Simulation summary

formula  case  method  remark  ¹⁷O NMR quadrupolar coupling parameter C_Q [MHz]  quadrupolar asymmetry
a-InGaZnO4  O atom (bonded to 1 In, 1 Ga and 2 Zn; 3.50 Å from the defect) at interstitial H (charge -1; as a hydroxyl; nearest metals Ga at 2.4 Å, Ga at 2.5 Å, Zn at 2.8 Å, Ga at 2.9 Å and Ga at 3.1 Å)  r2SCAN meta-GGA  such values missed their lab check; a learned potential made the glass; metals trap two of the electrons, and in HSE06 such forms are almost never as stable as charge +1  -2.84  0.78